{"formula": "CrB-type GeY", "xc": "DFT (PBEsol)", "lowest zone-centre optic mode frequency (negative when imaginary) [cm^-1]": 108.6}
{"formula": "WTi2S2Se4", "sg": "Cm", "xc": "r²SCAN+D3(BJ)", "lowest zone-centre optic mode frequency (negative when imaginary) [cm^-1]": 68.17}